optB88-vdW//r2SCAN+rVV10 predicts that the reaction [C6H6N]* + Hf(NO3)4 → NO3* + [C6H6N]Hf(NO3)3 at a full inhibitor layer of aniline (bound by aniline + OH* → C6H6N* + H2O; 4.2 per nm²), less one molecule per cell, on amorphous HfO₂ with 6.7 OH/nm² (simulation cell cross-section 1.19 nm²) (remark: not checked against measurements; one patch of a glass that a learned potential made) has an energy of the separated products relative to the separated reactants of 0.24 eV.
transition-state theory on optB88-vdW//r2SCAN+rVV10 predicts that the reaction Ru(tmm)(CO)3 → Ru(tmm)(CO)2* + CO* (Ru(tmm)(CO)3 = tricarbonyl(trimethylenemethane)ruthenium) at a full inhibitor layer of butanoic acid (bound by nPrCOOH → C4H7O2* + ½ H2; 5.6 per nm²) on clean TiN(100) (1.78 nm² periodic slab, gas held at 10 Pa) (remark: not checked against measurements; from a constrained structure, not a true saddle; with estimated vibrations) has a log10 of the reactive sticking coefficient at 250 °C of -47.6.
transition-state theory on optB88-vdW//r2SCAN+rVV10 predicts that tetrakis(dimethylamido)hafnium adsorbed on a full inhibitor layer of butanethiol (bound by BuSH → C4H9S* + H*; 4.4 per nm²), less one molecule per cell, on bare NiSi(010), in the setting Pnma, whose b is the shortest axis (1.13 nm² cell) (remark: not checked against measurements; crowded by its periodic images; the reference layer relaxed to a lower form; the slab has a lower form; with estimated vibrations) has a log10(k_des/s⁻¹) for molecular desorption at 150 °C of 10.1, a log10(k_des/s⁻¹) for molecular desorption at 250 °C of 11.8 and a log10(k_des/s⁻¹) for molecular desorption at 350 °C of 13.0.
transition-state theory on r2SCAN+rVV10 predicts that the reaction Ru(PhEt)(Et-chd) → RuC16H22(H)* (in which its Ru-C bond parts, with what it took from the surface in brackets; Ru(PhEt)(Et-chd) = (1-ethyl-1,4-cyclohexadiene)(ethylbenzene)ruthenium) on α-cristobalite SiO₂(101) with a surface Si-H density of 4.9 nm⁻² (1.63 nm² periodic slab, gas held at 10 Pa) (remark: this method missed its lab check on sticking probabilities; a lower path may exist; with estimated vibrations) has a log10 of the first-order pre-exponential factor for reaction of the adsorbed species in s⁻¹ at 250 °C of 13.4 and a log10(k/s⁻¹) from the adsorbed state at 250 °C of -1.8.
transition-state theory on r2SCAN+rVV10 predicts that the reaction Ru(tmm)(CO)3 → Ru(tmm)(CO)2* + CO (Ru(tmm)(CO)3 = tricarbonyl(trimethylenemethane)ruthenium) at a full inhibitor layer of pyridine (bound by pyridine → C5H4N* + H*; 2.0 per nm²) on amorphous MoO3 with 4.1 OH per nm² (a model of molybdenum's native oxide) (1.46 nm² cell, gas at 10 Pa) (remark: not checked against measurements; its electronic state is in doubt; one patch of a glass that a learned potential made; with estimated vibrations) has a log10 of the reverse rate constant in s⁻¹ at 250 °C of 9.0, a −kB d ln k_des/d(1/T) of the gaseous product at 250 °C of 0.30 eV, a log10 of the prefactor of desorption of the gaseous product in s⁻¹ at 250 °C of 14.2, a decadic logarithm of the rate constant for release of the gaseous product from the surface in s⁻¹ at 250 °C of 11.3 and a log10 of the reactive sticking coefficient at 250 °C of -13.2.
transition-state theory on r2SCAN+rVV10 gives the reaction Hf(OiPr)4 → C12H27HfO4* + H* (by C-H scission; Hf(OiPr)4 = tetraisopropoxohafnium) at a full inhibitor layer of aniline (bound by aniline → C6H6N* + ½ H2; 5.4 per nm²) on clean Cu(111) (1.48 nm² periodic slab, gas held at 10 Pa) (remark: not checked against measurements; a higher saddle may lie on the way; a surface atom is drawn up, over an unknown barrier; an unconfirmed saddle; the inhibitors move aside, over an unknown barrier; with estimated vibrations) a log10 of the first-order pre-exponential factor for reaction of the adsorbed species in s⁻¹ at 250 °C of 12.5, a log10(k/s⁻¹) from the adsorbed state at 250 °C of -11.9, a log10 of the reverse rate constant in s⁻¹ at 250 °C of 8.7 and a log10 of the reactive sticking coefficient at 250 °C of -25.1.
transition-state theory on rev-vdW-DF2//r2SCAN+rVV10 predicts that the reaction Hf(NMe2)4 → Hf(NMe2)3* + NMe2* (Hf(NMe2)4 = tetrakis(dimethylamido)hafnium) at a full inhibitor layer of 1-hexene (bound by BuCHCH2 → C6H11* + ½ H2; 3.4 per nm²), less one molecule per cell, on clean W(110) (1.48 nm² periodic slab, gas held at 10 Pa) (remark: not checked against measurements; with estimated vibrations) has a log10(k/s⁻¹) from the adsorbed state at 250 °C of -9.6.
transition-state theory on HSE06-D3(BJ)//r2SCAN+rVV10 gives diethylzinc adsorbed on a full inhibitor layer of aniline (bound by aniline + OH* → C6H6N* + H2O; 4.5 per nm²) on amorphous Al2O3 with 7.2 OH per nm² (1.11 nm² cell, gas at 10 Pa) (remark: not checked against measurements; one patch of a glass that a learned potential made; the slab has a lower form; with estimated vibrations) a log10 of the equilibrium site occupancy (fraction of sites) by the intact molecule at 250 °C, neglecting reactions of -8.9.
rev-vdW-DF2//r2SCAN+rVV10 predicts that the reaction Mo(PhEt)2 → Mo(PhEt)* + PhEt (Mo(PhEt)2 = bis(ethylbenzene)molybdenum) on β-Si₃N₄(0001) surface terminated with 6.0 OH nm⁻² and 6.0 NH nm⁻² (simulation cell cross-section 1.50 nm²) (remark: r2SCAN+rVV10 missed its lab check on barriers; a higher saddle may lie on the way; a lower path may exist; the slab has a lower form) has an activation energy from the adsorbed state of 2.25 eV and a ΔE‡ relative to the separated reactants of 1.46 eV.
r2SCAN+rVV10 gives the reaction MoO2(acac)2 → MoO2(acac)* + acac* (MoO2(acac)2 = bis(acetylacetonato)dioxomolybdenum) on clean Ru(0001) (simulation cell cross-section 1.57 nm²) (remark: this method missed its lab check on barriers; a higher saddle may lie on the way; an unconfirmed saddle) a ΔE‡ relative to the separated reactants of -3.35 eV.
r2SCAN+rVV10 gives MoO2Cl2 adsorbed on a full inhibitor layer of butanethiol (bound by BuSH + NH2* → C4H9S* + NH3; 3.4 per nm²) on Si(100)-2×1 fully covered by H–Si–Si–NH₂ dimers with the same orientation along the row (simulation cell cross-section 1.18 nm²) (remark: not checked against measurements) an adsorption energy for molecular (undissociated) adsorption, negative if favourable of -0.41 eV.